Sn–O bond cleavage in Sn(OH)$_{3}$-OSn(OH)$_{3}$ (a cluster model of SnO$_{2}$) by OH⁻ in aqueous solution, no further explicit waters, etchant at 1 mol/L, hydrolysis
functional: ωB97M-V/C-PCM//B3LYP-D4
remark: this method missed its lab check; includes the metal's uptake of water; the metal may hold too few waters; with so few waters the separated reactants lie too high, so the etchant seems too reactive; forms with a further bridge, which can be much lower, were left out
Gibbs energy change ΔG for forming the prereaction complex from the separated reactants at 25 °C: -164.6 kJ/mol
Gibbs free energy of activation for Sn–O bond cleavage at 25 °C relative to the separated reactants: -52.6 kJ/mol
G(product complex) − G(separated reactants) at 25 °C: -67.3 kJ/mol

SiH(SiH$_{3}$)$_{2}$-H + HF (Si-H cleavage in water, Si cluster model), microsolvated by 3 extra waters, 1 mol/L etchant, associative route
functional: PBE0-D3(BJ)/SMD//B3LYP-D4
remark: this method missed its lab check
Gibbs energy change ΔG for forming the prereaction complex from the separated reactants at 25 °C: 28.6 kJ/mol
ΔG‡(TS1) relative to separated reactants (Si–F formation + 2 H transfers, 25 °C): 84.1 kJ/mol
relative Gibbs energy of the intermediate adduct (25 °C, separated reactants taken as zero): 84.2 kJ/mol
G(product complex) − G(separated reactants) at 25 °C: -12.9 kJ/mol

OH⁻ attack with Si–N bond breaking at the Si(OH)$_{2}$-NH site of a Si(OH)$_{2}$NH(SiH$_{2}$NH)$_{2}$ ring cluster representing silicon nitride in aqueous medium, microsolvated by 3 extra waters, 1 mol/L etchant, associative route
functional: ωB97M-V/C-PCM//B3LYP-D4
remark: this method missed its lab check
Gibbs energy change ΔG for forming the prereaction complex from the separated reactants at 25 °C: 0.5 kJ/mol
free energy of the Si–O bond-forming transition state TS1 relative to the isolated reactants at 25 °C: 43.6 kJ/mol
relative Gibbs energy of the intermediate adduct (25 °C, separated reactants taken as zero): 24.3 kJ/mol
ΔG(TS2, Si–N cleavage + 2 H transfers) vs. separated reactants at 25 °C: 50.0 kJ/mol
G(product complex) − G(separated reactants) at 25 °C: -45.8 kJ/mol

aqueous Si(SiH$_{3}$)(OH)$_{2}$-H + OH⁻ reaction (Si-H cleavage, Si cluster model), microsolvated by 3 extra waters, 1 mol/L etchant, associative route
functional: ωB97M-V/C-PCM//B3LYP-D4
remark: this method missed its lab check
Gibbs energy change ΔG for forming the prereaction complex from the separated reactants at 25 °C: -12.8 kJ/mol
free energy of the Si–O bond-forming transition state TS1 relative to the isolated reactants at 25 °C: 26.2 kJ/mol
Gibbs free energy of the first intermediate (adduct) relative to the separated reactants at 25 °C: 2.5 kJ/mol
free energy of the second transition state (Si–H bond breaking) relative to the isolated reactants at 25 °C: 24.9 kJ/mol
Gibbs free energy of the second intermediate (bond cleaved, new group on the central atom) relative to the separated reactants at 25 °C: -4.9 kJ/mol
ΔG(separated reactants → H-transfer TS3) at 25 °C: 1.6 kJ/mol

reaction SiF$_{3}$-OSi(OH)$_{3}$ + HF + H$_{3}$PO$_{4}$ (aq, Si-O cleavage, SiO$_{2}$ cluster model), associative mechanism, 3 additional explicit waters, preformed etchant complex at 1 mol/L
functional: PBE0-D3(BJ)/SMD//B3LYP-D4
remark: this method missed its lab check
Gibbs energy change ΔG for forming the prereaction complex from the separated reactants at 25 °C: 19.3 kJ/mol
Gibbs free energy difference ΔG at 25 °C of transition state 1 (Si-F formation accompanied by H transfer) with respect to the sum of the isolated reactants: 28.0 kJ/mol
Gibbs free energy of the first intermediate (adduct) relative to the separated reactants at 25 °C: 2.1 kJ/mol
ΔG(separated reactants → transition state 2) for forming the Si–O bond at 25 °C: 32.9 kJ/mol
second-intermediate free energy referenced to the free reactants (adduct, 25 °C): 20.0 kJ/mol
ΔG(INT3, adduct) vs. separated reactants at 25 °C: 19.9 kJ/mol

the aqueous cleavage of the Si-O bond of Si(OSiH3)3-OH (a cluster model of SiO2) by HF with H3O⁺, 3 further explicit waters, etchant at 1 mol/L, its parts already together, associative path
functional: LC-ωPBE-D3(BJ)/SMD//B3LYP-D4
remark: this method missed its lab check
Gibbs energy change ΔG for forming the prereaction complex from the separated reactants at 25 °C: 24.8 kJ/mol
ΔG‡(TS1) relative to separated reactants (Si–F formation + 2 H transfers, 25 °C): 77.4 kJ/mol
Gibbs free energy of the first intermediate (adduct) relative to the separated reactants at 25 °C: 53.3 kJ/mol
second-intermediate free energy referenced to the free reactants (adduct, 25 °C): 39.8 kJ/mol
Gibbs energy ΔG of the Si–O bond-breaking transition state TS3 at 25 °C referenced to infinitely separated reactants: 49.6 kJ/mol
G(product complex) − G(separated reactants) at 25 °C: 10.2 kJ/mol

the aqueous cleavage of the Al-O bond of [Al(OH)3-OSi(OH)3]⁻ (a cluster model of a silicate of Al) by HF2⁻, 3 further explicit waters, etchant at 1 mol/L, a path on which the metal first binds the new group
functional: ωB97M-V/SMD//B3LYP-D4
remark: this method missed its lab check; continuum solvation is poor at so high a charge; includes the metal's uptake of water; the metal may hold too few waters; forms with a further bridge, which can be much lower, were left out
Gibbs energy change ΔG for forming the prereaction complex from the separated reactants at 25 °C: 5.4 kJ/mol
free energy of the Al–F bond-forming transition state TS1 relative to the isolated reactants at 25 °C: 30.9 kJ/mol
G$_{rel}$ of the 1st intermediate (intact bond, new metal-bound group other than H2O, T = 25 °C, referenced to separated reactants): -26.7 kJ/mol
ΔG(separated reactants → transition state 2) for forming the Al–F bond at 25 °C: -4.8 kJ/mol
free energy of intermediate 2, with the bond unbroken and a new non-aqua ligand on the metal centre, relative to the isolated reactants at 25 °C: -25.0 kJ/mol
Gibbs energy ΔG of the Al–O bond-breaking transition state TS3 at 25 °C referenced to infinitely separated reactants: 17.6 kJ/mol

Si-Si bond cleavage in SiH$_{2}$(SiH$_{3}$)-SiH$_{3}$ (a cluster model of silicon) by F⁻ in aqueous solution, no further explicit waters, etchant at 1 mol/L
functional: ωB97M-V/C-PCM//B3LYP-D4
remark: this method missed its lab check; with so few waters the separated reactants lie too high, so the etchant seems too reactive
Gibbs energy change ΔG for forming the prereaction complex from the separated reactants at 25 °C: 15.5 kJ/mol
G(product complex) − G(separated reactants) at 25 °C: 14.7 kJ/mol

the aqueous cleavage of the Si-N bond of Si(OH)3-NHSiH3 (a cluster model of silicon nitride) by F⁻, 3 further explicit waters, etchant at 1 mol/L, associative path
functional: DLPNO-CCSD(T)/CBS//B3LYP-D4 plus ωB97M-V/SMD solvation
remark: this method missed its lab check
Gibbs energy change ΔG for forming the prereaction complex from the separated reactants at 25 °C: 16.9 kJ/mol
free energy of the Si–F bond-forming transition state TS1 relative to the isolated reactants at 25 °C: 44.3 kJ/mol
Gibbs free energy of the first intermediate (adduct) relative to the separated reactants at 25 °C: 29.4 kJ/mol
ΔG of TS2 vs. separated reactants (H transfer, 25 °C): 68.8 kJ/mol
second-intermediate free energy referenced to the free reactants (adduct, 25 °C): 64.9 kJ/mol
ΔG(INT3, adduct) vs. separated reactants at 25 °C: 43.3 kJ/mol

Ge wet-etch step modeled by Ge-Ge cleavage of the GeH(GeH$_{3}$)F-GeH$_{3}$ cluster with HF in water, microsolvated by 3 extra waters, 1 mol/L etchant, associative route
functional: r²SCAN-D4/SMD//B3LYP-D4
remark: this method missed its lab check
Gibbs energy change ΔG for forming the prereaction complex from the separated reactants at 25 °C: 22.5 kJ/mol
Gibbs free energy of the first intermediate (adduct) relative to the separated reactants at 25 °C: 36.6 kJ/mol
Gibbs free energy of the second intermediate (bond cleaved, new group on the central atom) relative to the separated reactants at 25 °C: 139.2 kJ/mol
G(product complex) − G(separated reactants) at 25 °C: 17.3 kJ/mol

HF attack on SiH$_{3}$-OH in water with cleavage of the Si-O bond, microsolvated by 3 extra waters, 1 mol/L etchant, associative route
functional: PBE0-D3(BJ)/SMD//B3LYP-D4
remark: this method missed its lab check
Gibbs energy change ΔG for forming the prereaction complex from the separated reactants at 25 °C: 12.4 kJ/mol
Gibbs free energy of the first intermediate (adduct) relative to the separated reactants at 25 °C: 49.6 kJ/mol
second-intermediate free energy referenced to the free reactants (adduct, 25 °C): 11.9 kJ/mol
G(product complex) − G(separated reactants) at 25 °C: 10.7 kJ/mol

aqueous reaction SiH(OH)$_{2}$-NHSiH$_{3}$ + HF + H$_{3}$O⁺ (Si–N cleavage, silicon nitride cluster model), associative mechanism, 3 additional explicit waters, preformed etchant complex at 1 mol/L
functional: ωB97M-V/C-PCM//B3LYP-D4
remark: this method missed its lab check
Gibbs energy change ΔG for forming the prereaction complex from the separated reactants at 25 °C: 21.0 kJ/mol
Gibbs free energy difference ΔG at 25 °C of transition state 1 (Si-F formation accompanied by H transfer) with respect to the sum of the isolated reactants: 17.7 kJ/mol
relative Gibbs energy of the intermediate adduct (25 °C, separated reactants taken as zero): -28.2 kJ/mol
free energy of the second transition state (Si–N bond breaking) relative to the isolated reactants at 25 °C: -22.6 kJ/mol
G(product complex) − G(separated reactants) at 25 °C: -79.0 kJ/mol

the aqueous cleavage of the Si-O bond of Si(OH)3-OH by H3PO4 with H3O⁺, 3 further explicit waters, etchant at 1 mol/L, its parts already together, associative path
functional: LC-ωPBE-D3(BJ)/SMD//B3LYP-D4
remark: this method missed its lab check
Gibbs energy change ΔG for forming the prereaction complex from the separated reactants at 25 °C: 14.6 kJ/mol
relative Gibbs energy of the intermediate adduct (25 °C, separated reactants taken as zero): 42.0 kJ/mol
free energy of the second transition state (Si–O bond breaking) relative to the isolated reactants at 25 °C: 49.1 kJ/mol
G(product complex) − G(separated reactants) at 25 °C: 13.5 kJ/mol

Hf-O bond-breaking step in wet etching of HfO$_{2}$ (modeled by the Hf(OH)$_{2}$F-OHf(OH)$_{3}$ cluster) by liquid water, +3 explicit H2O, pure H2O, hydrolysis
functional: r²SCAN-D4/SMD//B3LYP-D4
remark: this method missed its lab check; includes the metal's uptake of water; the metal may hold too few waters; forms with a further bridge, which can be much lower, were left out
Gibbs energy change ΔG for forming the prereaction complex from the separated reactants at 25 °C: -113.7 kJ/mol
Gibbs free energy of activation for Hf–O bond cleavage at 25 °C relative to the separated reactants: -62.3 kJ/mol
G(product complex) − G(separated reactants) at 25 °C: -76.7 kJ/mol

Sn-O bond-breaking step in wet etching of SnO$_{2}$ (modeled by the Sn(OH)$_{3}$-OSn(OH)$_{3}$ cluster) by liquid water, +2 explicit H2O, pure H2O, hydrolysis
functional: PBE0-D3(BJ)/SMD//B3LYP-D4
remark: this method missed its lab check; includes the metal's uptake of water; the metal may hold too few waters; forms with a further bridge, which can be much lower, were left out
Gibbs energy change ΔG for forming the prereaction complex from the separated reactants at 25 °C: -59.9 kJ/mol
G(product complex) − G(separated reactants) at 25 °C: -26.3 kJ/mol

Si–Ge bond oxidation in Si(OH)$_{3}$-GeH$_{3}$ (SiGe model cluster) by aqueous HO$_{2}$⁻, extra explicit H2O: 3, etchant: 1 mol/L, reaction type: multistep oxidation
functional: ωB97M-V/C-PCM//B3LYP-D4
remark: this method missed its lab check
Gibbs energy change ΔG for forming the prereaction complex from the separated reactants at 25 °C: -26.5 kJ/mol
free energy of the Si–O bond-forming transition state TS1 relative to the isolated reactants at 25 °C: 12.8 kJ/mol
relative Gibbs energy of the intermediate adduct (25 °C, separated reactants taken as zero): -12.3 kJ/mol
G(TS2) − G(separated reactants) at 25 °C (TS2: Ge–O formation, Si–Ge and O–O cleavage, H transfer): 7.3 kJ/mol
G(product complex) − G(separated reactants) at 25 °C: -472.8 kJ/mol

bond-breaking attack of HF with H$_{3}$O⁺ on the Si–Si bond of the Si model cluster SiH(SiH$_{3}$)$_{2}$-SiH$_{3}$ in water, associative mechanism, 3 additional explicit waters, preformed etchant complex at 1 mol/L
functional: PBE0-D3(BJ)/SMD//B3LYP-D4
remark: this method missed its lab check
Gibbs energy change ΔG for forming the prereaction complex from the separated reactants at 25 °C: 30.6 kJ/mol
ΔG‡(TS1) relative to separated reactants (Si–F formation + 4 H transfers, 25 °C): 139.6 kJ/mol
relative Gibbs energy of the intermediate adduct (25 °C, separated reactants taken as zero): 140.4 kJ/mol
G$_{TS2}$ − ΣG(isolated reactants) at 25 °C (cleavage of the Si–Si bond and transfer of H): 154.3 kJ/mol
G(product complex) − G(separated reactants) at 25 °C: -2.1 kJ/mol

the aqueous cleavage of the Si-Ge bond of SiH3-GeH3 (a cluster model of SiGe) by water, 3 further explicit waters, in pure water, direct path with no adduct
functional: ωB97M-V/C-PCM//B3LYP-D4
remark: this method missed its lab check
Gibbs energy change ΔG for forming the prereaction complex from the separated reactants at 25 °C: 31.1 kJ/mol
Gibbs energy of the first transition state relative to the separated reactants (Si-O forms, Si-Ge breaks and 2 H transfers, 25 °C): 116.7 kJ/mol
Gibbs free energy of the intermediate (bond cleaved, new group on the central atom) relative to the separated reactants at 25 °C: 104.1 kJ/mol
G(product complex) − G(separated reactants) at 25 °C: -40.3 kJ/mol

oxidative attack of aqueous H$_{2}$O$_{2}$, together with HCl, on the Ge–Si bond of the SiGe model cluster GeH$_{2}$(SiH$_{3}$)-SiH$_{3}$, one-step oxidation mechanism, with 3 additional explicit waters, etchant as a preformed complex at 1 M
functional: r²SCAN-D4/SMD//B3LYP-D4
remark: this method missed its lab check
Gibbs energy change ΔG for forming the prereaction complex from the separated reactants at 25 °C: 30.7 kJ/mol
Gibbs energy of the transition state relative to the separated reactants (Ge-O forms, Si-O forms, Ge-Si breaks, O-O breaks and H transfer, 25 °C): 88.6 kJ/mol
G(product complex) − G(separated reactants) at 25 °C: -405.2 kJ/mol

aqueous cleavage of the Si-Ge bond of Si(OSiH3)(GeH3)2-GeH3 (a cluster model of SiGe under its native oxide) by F⁻, microsolvated by 3 extra waters, 1 mol/L etchant, associative route
functional: PBE0-D3(BJ)/SMD//B3LYP-D4
remark: this method missed its lab check
Gibbs energy change ΔG for forming the prereaction complex from the separated reactants at 25 °C: 35.6 kJ/mol
free energy of the Si–F bond-forming transition state TS1 relative to the isolated reactants at 25 °C: 73.9 kJ/mol
Gibbs free energy of the first intermediate (adduct) relative to the separated reactants at 25 °C: 45.4 kJ/mol
Gibbs free energy of the second intermediate (bond cleaved, new group on the central atom) relative to the separated reactants at 25 °C: 55.7 kJ/mol
TS3 free energy relative to the reactants at infinite separation (Si-O bond-forming step with H transfer, T = 25 °C): 72.9 kJ/mol
G(product complex) − G(separated reactants) at 25 °C: -20.2 kJ/mol

the aqueous cleavage of the Si-N bond of Si(NH2)3-NHSiH3 (a cluster model of silicon nitride) by HF with HCl, 3 further explicit waters, etchant at 1 mol/L, its parts already together, associative path
functional: ωB97M-V/C-PCM//B3LYP-D4
remark: this method missed its lab check
Gibbs energy change ΔG for forming the prereaction complex from the separated reactants at 25 °C: -36.0 kJ/mol
free energy of the Si–F bond-forming transition state TS1 relative to the isolated reactants at 25 °C: -20.3 kJ/mol
Gibbs free energy of the first intermediate (adduct) relative to the separated reactants at 25 °C: -118.4 kJ/mol
ΔG(separated reactants → transition state 2) for forming the Si–O bond at 25 °C: -76.3 kJ/mol
second-intermediate free energy referenced to the free reactants (adduct, 25 °C): -78.9 kJ/mol
ΔG(TS3, 2 H transfers) vs. separated reactants at 25 °C: -71.4 kJ/mol

NH$_{3}$-assisted H$_{2}$O$_{2}$ oxidation of the Si-Si bond of the Si model cluster Si(OH)$_{3}$-SiH$_{3}$ in aqueous solution, stepwise oxidation by 1 molar preassociated etchant with 3 added explicit waters
functional: ωB97M-V/SMD//B3LYP-D4
remark: this method missed its lab check
Gibbs energy change ΔG for forming the prereaction complex from the separated reactants at 25 °C: 24.7 kJ/mol
free energy of the Si–O bond-forming transition state TS1 relative to the isolated reactants at 25 °C: 47.0 kJ/mol
relative Gibbs energy of the intermediate adduct (25 °C, separated reactants taken as zero): 31.3 kJ/mol
Gibbs free energy of TS2 (Si–O formation, Si–Si and O–O cleavage, H transfer) relative to the separated reactants at 25 °C: 55.9 kJ/mol
G(product complex) − G(separated reactants) at 25 °C: -526.6 kJ/mol

cleavage of the Si–C bond in SiF$_{3}$-CH$_{3}$, a molecular model of low-k organosilicate glass, by the OH⁻ ion in water, no further explicit waters, etchant at 1 mol/L, associative path
functional: PBE0-D3(BJ)/SMD//B3LYP-D4
remark: this method missed its lab check; with so few waters the separated reactants lie too high, so the etchant seems too reactive
Gibbs energy change ΔG for forming the prereaction complex from the separated reactants at 25 °C: 19.2 kJ/mol
free energy of the Si–O bond-forming transition state TS1 relative to the isolated reactants at 25 °C: 27.3 kJ/mol
relative Gibbs energy of the intermediate adduct (25 °C, separated reactants taken as zero): -97.1 kJ/mol
relative free energy of TS2 at 25 °C (Si-C cleavage and H transfer, separated reactants taken as zero): 46.7 kJ/mol
G(product complex) − G(separated reactants) at 25 °C: -155.1 kJ/mol

the aqueous cleavage of the Si-H bond of Si(OSiH3)3-H (a cluster model of silicon's native oxide) by HF2⁻, 3 further explicit waters, etchant at 1 mol/L, associative path
functional: LC-ωPBE-D3(BJ)/SMD//B3LYP-D4
remark: this method missed its lab check
Gibbs energy change ΔG for forming the prereaction complex from the separated reactants at 25 °C: 38.8 kJ/mol
Gibbs energy of the first transition state relative to the separated reactants (Si-F forms and Si-O forms, 25 °C): 92.1 kJ/mol
Gibbs free energy of the first intermediate (adduct) relative to the separated reactants at 25 °C: 76.7 kJ/mol
second-intermediate free energy referenced to the free reactants (adduct, 25 °C): 43.1 kJ/mol
Gibbs energy of the third transition state relative to the separated reactants (Si-H breaks and H transfer, 25 °C): 88.5 kJ/mol
G(product complex) − G(separated reactants) at 25 °C: -69.5 kJ/mol